Simulation summary

Crystal & Space group & Method & Density of states within about 0.4 eV of the Fermi level [states/eV per atom] & Energy of mixing from SrRu2Ge2 and SrRu2Si2 in the I4/mmm structure [meV/atom] \\
\hline
SrRu$_2$SiGe & I4mm, #107 & vdW-DF2 & 0.489 & -2.970 \\